Simulation summary

With HSE06, we obtain for a neutral In-on-Rh antisite in Y<sub>3</sub>Rh<sub>2</sub>AuIn<sub>3</sub> (P31m, trigonal) (27 atoms per supercell, pure elements as reference) (remark: doubtful: it includes the strain energy of another functional's geometry) a defect formation energy of 0.77 eV.

With r2SCAN+D3(BJ)-ATM, we obtain for a neutral Mg vacancy (8-fold site) in Mg4Y5Ag (P4/mmm) (40-atom cell, from the pure elements) a defect formation energy of 1.79 eV.

With MACE-MPA-0 (machine-learned potential), we obtain for a neutral missing C atom (next to 6 Nb) in Zr<sub>2</sub>Nb<sub>2</sub>C<sub>3</sub> (R-3m, rhombohedral) (28 atoms per supercell, pure elements as reference) a defect formation energy of 0.72 eV.

With HSE06, we obtain for a neutral B interstitial defect in RuRh<sub>2</sub>Al<sub>3</sub> (P4/mmm, tetragonal) (24 atoms per supercell, pure elements as reference) (remark: doubtful: it includes the strain energy of another functional's geometry) a defect formation energy of 2.17 eV.

With PBEsol, we obtain for a neutral missing Al atom in Ag<sub>4</sub>Al<sub>3</sub> (R3, rhombohedral) (28-atom simulation cell, Ag-rich chemical potentials) a defect formation energy of 0.30 eV.

With HSE06, we obtain for a neutral missing Mg atom (11-fold site) in Mg<sub>5</sub>Sn<sub>2</sub> (C2/c, monoclinic) (28-atom simulation cell, Mg-rich chemical potentials) (remark: doubtful: it includes the strain energy of another functional's geometry) a defect formation energy of 0.21 eV.

Calculations on a neutral missing Ba atom in BaSi (Pnma, orthorhombic) (32-atom simulation cell, Si-rich chemical potentials) with HSE06 (remark: doubtful: it includes the strain energy of another functional's geometry) yield a defect formation energy of 1.20 eV.

With PET-OMat-S (machine-learned potential), we obtain for a neutral Lu-on-Y antisite in YLu<sub>2</sub>TaO<sub>7</sub> (Cmcm, orthorhombic) (44 atoms per supercell, pure elements as reference) a defect formation energy of 0.11 eV.

Calculations on a neutral Rh-on-Mo antisite in MoRh<sub>2</sub> (Cmcm, orthorhombic) (36-atom simulation cell, Rh-rich chemical potentials) with r2SCAN yield a defect formation energy of -0.46 eV.

With r2SCAN, we obtain for a neutral missing Pd atom (site 3 of 3) in Y<sub>2</sub>Pd<sub>4</sub>GaSn<sub>3</sub> (P-4m2, tetragonal) (30 atoms per supercell, pure elements as reference) a defect formation energy of 1.15 eV.

With r2SCAN, we obtain for a neutral C interstitial in LaRh6Se8 (R-3) (30-atom cell, from the pure elements) a defect formation energy of 2.55 eV.

Calculations on a neutral missing Te atom in Sc<sub>5</sub>Ge<sub>2</sub>Te<sub>2</sub> (Cmce, orthorhombic) (36 atoms per supercell, pure elements as reference) with r2SCAN+D3(BJ) yield a defect formation energy of 4.40 eV.

With SOGGA, we obtain for a neutral Mo vacancy in MoCo3 (I4/mmm) (32-atom cell, Mo-rich) (remark: doubtful: it includes the strain energy of another functional's geometry) a defect formation energy of 3.65 eV.

Calculations on a neutral Rh vacancy (14-fold site) in Ru2Rh3CoAl6 (I4/mmm) (24-atom cell, from the pure elements) with HSE06 (remark: doubtful: it includes the strain energy of another functional's geometry) yield a defect formation energy of 3.21 eV.

With HSE06, we obtain for a neutral missing Ge atom in Hf<sub>2</sub>GeSb (R3m, rhombohedral) (28 atoms per supercell, pure elements as reference) (remark: doubtful: it includes the strain energy of another functional's geometry) a defect formation energy of 2.96 eV.

With PBEsol, we obtain for a neutral H interstitial defect in Mg<sub>3</sub>HfNi<sub>4</sub> (P4/mmm, tetragonal) (32 atoms per supercell, pure elements as reference) (remark: doubtful) a defect formation energy of -0.37 eV.

With MACE-MPA-0 (machine-learned potential), we obtain for a neutral vanadium-on-Zn antisite in VMn<sub>2</sub>Zn (P4/mmm, tetragonal) (32 atoms per supercell, pure elements as reference) a defect formation energy of -0.51 eV.

Calculations on a neutral missing C atom in Ca<sub>2</sub>Ni<sub>2</sub>GaC (Immm, orthorhombic) (24 atoms per supercell, pure elements as reference) with HSE06 (remark: doubtful: it includes the strain energy of another functional's geometry) yield a defect formation energy of 0.54 eV.

Calculations on a neutral Au vacancy (site 4 of 5) in Pd3Au12In (P4/mmm) (32-atom cell, from the pure elements) with PET-OMAD-S (machine-learned potential) yield a defect formation energy of 1.07 eV.

Calculations on a neutral missing vanadium atom in VPd<sub>2</sub>NiGe<sub>2</sub> (P-4m2, tetragonal) (24 atoms per supercell, pure elements as reference) with PET-OMat-S (machine-learned potential) yield a defect formation energy of 0.03 eV.

With PBEsol, we obtain for a neutral Ga vacancy (5-fold site) in Ba2AuGa3Ge4 (P-4m2) (40-atom cell, from the pure elements) a defect formation energy of 1.04 eV.

Calculations on a neutral In-on-Sr antisite (5-fold site) in Ba<sub>2</sub>Sr<sub>3</sub>In<sub>5</sub>Sn (P-6m2, hexagonal) (33 atoms per supercell, pure elements as reference) with PBEsol yield a defect formation energy of 1.19 eV.

With r2SCAN+SOC, we obtain for a neutral Ir-on-Rh antisite in ScIrRh<sub>6</sub> (Fm-3m, cubic) (32 atoms per supercell, pure elements as reference) a defect formation energy of -0.04 eV.

With PBEsol, we obtain for a neutral Ca-on-Al antisite in Ca<sub>5</sub>Mg<sub>4</sub>Al (P4/mmm, tetragonal) (40 atoms per supercell, pure elements as reference) a defect formation energy of 0.65 eV.

Calculations on a neutral missing Zr atom (4-fold site) in Zr<sub>3</sub>PbO<sub>8</sub> (I-42m, tetragonal) (24 atoms per supercell, pure elements as reference) with r2SCAN yield a defect formation energy of 16.81 eV.

With r2SCAN+D3(BJ), we obtain for neutral interstitial Ti in HfTi<sub>4</sub>Se<sub>8</sub>Te<sub>2</sub> (P-3m1, trigonal) (45 atoms per supercell, pure elements as reference) (remark: doubtful) a defect formation energy of -1.20 eV.

Calculations on a neutral Sn vacancy (next to 2 S and 4 Te) in HfSnS2Te2 (Cm) (36-atom cell, from the pure elements) with rev-vdW-DF2 (remark: doubtful: it includes the strain energy of another functional's geometry) yield a defect formation energy of 1.87 eV.

With r2SCAN+SOC, we obtain for a neutral missing W atom in Ti<sub>4</sub>WIn<sub>3</sub> (P4/mmm, tetragonal) (32 atoms per supercell, pure elements as reference) (remark: doubtful: it includes the strain energy of another functional's geometry) a defect formation energy of 1.87 eV.

With PET-OMat-S (machine-learned potential), we obtain for a neutral missing C atom (site 1 of 2) in Ge<sub>2</sub>Si<sub>3</sub>C<sub>3</sub> (Amm2, orthorhombic) (32 atoms per supercell, pure elements as reference) a defect formation energy of -0.91 eV.

With r2SCAN, we obtain for a neutral Ga-on-In antisite (site 1 of 2) in ordered In<sub>0.6</sub>Ga<sub>0.4</sub>N (Imm2, orthorhombic) (30 atoms per supercell, pure elements as reference) a defect formation energy of -0.98 eV.

Calculations on a neutral missing Au atom in AuSn<sub>2</sub>Sb (R3m, rhombohedral) (28 atoms per supercell, pure elements as reference) with MS-B86bl (remark: doubtful: it includes the strain energy of another functional's geometry) yield a defect formation energy of 0.73 eV.

Calculations on a neutral Bi-on-Ge antisite in Y<sub>6</sub>Ge<sub>2</sub>BiTe<sub>3</sub> (C2/m, monoclinic) (36 atoms per supercell, pure elements as reference) with PBEsol (remark: doubtful: it relaxed to a cell whose proportions differ from the given one's by over 8%) yield a defect formation energy of 0.23 eV.